Calculated properties

Formula, Symmetry, Theory, Result
Y2Co2Al, Immm, r²SCAN, magnetization 0.28 T; spin polarisation P(E_F) 19 %
Ba3La4O9, R3, r²SCAN, conduction-band effective mass 0.72 m_0
orthorhombic Sn2RhSr3, No. 62, r²SCAN, DOS at the Fermi level 0.52 per eV per atom
monoclinic BaRb2Cs3Br6, No. 12, r2SCAN+rVV10, Br 4p electron count per atom (filled states) 5.8; occupied Br 4p band centre relative to E_F -5.82 eV
Ca3PbSe4, Cmmm, r2SCAN shifted to the HSE06 gap with spin–orbit coupling, "calculated absorption onset relative to the band gap 0.03 eV; direct absorption onset at α = 10 μm⁻¹ 3.13 eV; linear absorption coefficient (direct transitions, 589 nm) 0.00 per μm; ideal solar cell efficiency for a 0.5 μm thick absorber with direct absorption only 10.7 %"
triclinic C14H16Cl2N2O6, No. 2, r2SCAN+rVV10, average Bader charge of C 0.53 e; average Bader charge of H 0.18 e; average Bader charge of O -1.21 e; average Bader charge of N -1.32 e; average Bader charge of Cl -0.21 e
trigonal RuSrTeO6, No. 149, r2SCAN shifted to the HSE06 gap, refractive index for 589 nm light polarised normal to the c axis 2.79; refractive index for 589 nm light polarised parallel to the c-axis 1.95
triclinic C18H16O3, No. 2, r2SCAN+rVV10, calculated min. direct gap 3.41 eV
YSc4S4, C2/m, r²SCAN, width of the hyperbolic frequency range 0.00 eV; average imaginary part of the interband relative permittivity (800–2500 nm) 35
monoclinic C16H13BrN2O3, No. 9, r2SCAN+rVV10, electron effective mass m_n* (density of states) 3.1 m_0; effective density of states for electrons at room temperature 1.4e+20 cm^-3; energy of the next conduction band above the lowest one 0.00 eV; effective hole mass 10 m_0; hole density-of-states effective mass 13 m_0; effective density of states for holes at room temperature 1.2e+21 cm^-3
Na4B2O5, C2/c, r²SCAN, C44 21.9 GPa; C55 38.4 GPa; C66 28.4 GPa; C15 -15.1 GPa; C25 4.2 GPa; C35 -0.8 GPa
orthorhombic Ni2La3Si2, No. 71, r²SCAN, G-modulus 24.1 GPa; Young's modulus 64.7 GPa; Poisson's ratio ν 0.34; D_calc 6.06 g/cm³; K 69.0 GPa; elastic anisotropy index Aᵁ 1.0